First-principles data

r²SCAN on HSE06 geometries gives the (Y<sub>Al</sub> + O<sub>i</sub>) complex in sapphire (Al<sub>2</sub>O<sub>3</sub>) (charge +1, spin 1/2, about C1 symmetry) a total aluminum spin population of 0.00 electrons, a total oxygen spin population of 1.00 electrons and a total yttrium spin population of -0.01 electrons.